{"compound": "tetragonal Na₂AgAsS₄", "space_group": "No. 82", "method": "rev-vdW-DF2", "V/N [Å³/atom]": 22.9}